Calculated properties

crystal; space group; system; method; result
RhPd intermetallic; I41/amd, No. 141; -; DFT (LDA); "density of states within about 0.2 eV of the Fermi level 1.776 states/eV per atom; mean Fermi velocity 2.951 10⁵ m/s"
Hf2VSe3Te3; P3m1, No. 156; -; DFT-HSE06; "density of states within about 0.2 eV of the Fermi level 0.148 states/eV per atom; spin polarisation near the Fermi level 29.44 %; largest spin moment on one atom 1.835 μB"
Ge2Ga2Te5; P-3m1, No. 164; -; DFT-HSE06; density of states within about 0.2 eV of the Fermi level 0.257 states/eV per atom
CO2; Fm-3m, No. 225; -; DFT (LDA); "density of states within about 0.2 eV of the Fermi level 0.579 states/eV per atom; mean Fermi velocity 4.281 10⁵ m/s; energy relative to the Cc structure 3000 meV/atom"
lanthanum aluminum oxide La4Al2O; I4/mmm, No. 139; sheared by +3.6% between the [110] and [001] axes; r²SCAN+D4+SOC; density of states within about 0.2 eV of the Fermi level 0.703 states/eV per atom
Co5Ni intermetallic; Cmmm, No. 65; uniaxial [100] strain of -0.8%; r²SCAN+rVV10; "density of states within about 0.2 eV of the Fermi level 0.862 states/eV per atom; spin polarisation near the Fermi level -69.30 %; largest spin moment on one atom 1.964 μB; energy relative to the unstrained cell 0.184 meV/atom; uniaxial stress, positive in tension -1.016 GPa"
GeSeTe; -; sheet, -1% biaxial strain in its plane; vdW-DF-cx; "density of states within about 0.2 eV of the Fermi level 0.708 states/eV per atom; energy relative to the unstrained cell 1.954 meV/atom; mean in-plane stress, positive in tension -0.663 N/m"
CrFe3Te4; P-43m; -; DFT-r2SCAN; "density of states within about 0.2 eV of the Fermi level 0.991 states/eV per atom; spin polarisation near the Fermi level -15.71 %; largest spin moment on one atom 2.933 μB"
yttrium cobalt palladium carbide Y2CoPdC; P4/mmm, No. 123; -; BEEF-vdW; density of states within about 0.2 eV of the Fermi level 0.504 states/eV per atom
Au7Ni intermetallic; I4/mmm, No. 139; -; BEEF-vdW; density of states within about 0.2 eV of the Fermi level 0.436 states/eV per atom
Zr3Ga3Al2 intermetallic; Pmmm, No. 47; biaxial ε_∥ = +1.5%, (100) plane; optB86b-vdW; density of states within about 0.2 eV of the Fermi level 0.505 states/eV per atom
In4Bi2SeS; I-4m2, No. 119; -; DFT-HSE06; density of states within about 0.2 eV of the Fermi level 0.275 states/eV per atom
Y3ScGeBiTe2; Pm, No. 6; -; WC; density of states within about 0.2 eV of the Fermi level 0.324 states/eV per atom
Mg3GaSn4; Pmmm; +1% biaxial strain in the (001) plane; DFT (LDA); density of states within about 0.2 eV of the Fermi level 0.437 states/eV per atom
yttrium silver silicide Y2Ag5Si2; P4/mmm, No. 123; in the Y2Pd5Si2 lattice; DFT-HSE06; density of states within about 0.2 eV of the Fermi level 0.405 states/eV per atom
VZnGa2; I-4m2; -1.2% uniaxial strain along [001]; DFT (LDA); "density of states within about 0.2 eV of the Fermi level 0.501 states/eV per atom; mean Fermi velocity 3.582 10⁵ m/s; energy relative to the unstrained cell 1.504 meV/atom; uniaxial stress, positive in tension -2.747 GPa"
Hf2Zr2CN3; P3m1; -; DFT-r2SCAN; density of states within about 0.2 eV of the Fermi level 0.245 states/eV per atom
platinum gallium germanide Pt6GaGe; I-42m, No. 121; -; HISS+SOC; density of states within about 0.2 eV of the Fermi level 0.422 states/eV per atom
Sr2Zn2InGa5 intermetallic; C2, No. 5; -; DFT-PBEsol; density of states within about 0.2 eV of the Fermi level 0.347 states/eV per atom
magnesium lanthanum oxide MgLa3O; Pm-3m, No. 221; pressure: 2 GPa; DFT-HSE06; density of states within about 0.2 eV of the Fermi level 0.526 states/eV per atom
Ru3IrGa4 intermetallic; R-3m, No. 166; -; rMS-RPBEl; density of states within about 0.2 eV of the Fermi level 0.676 states/eV per atom
CeNi intermetallic; Cmcm, No. 63; +1% strain along [010], no Poisson relaxation; DFT-HSE06; "density of states within about 0.2 eV of the Fermi level 0.718 states/eV per atom; mean Fermi velocity 2.937 10⁵ m/s"
Co3Ni intermetallic; R-3m, No. 166; -; DFT-r2SCAN; "density of states within about 0.2 eV of the Fermi level 0.855 states/eV per atom; mean Fermi velocity 3.607 10⁵ m/s; spin polarisation near the Fermi level -70.60 %; largest spin moment on one atom 1.854 μB"
Mo2GaC MAX phase; P63/mmc; -; optB86b-vdW; density of states within about 0.2 eV of the Fermi level 0.579 states/eV per atom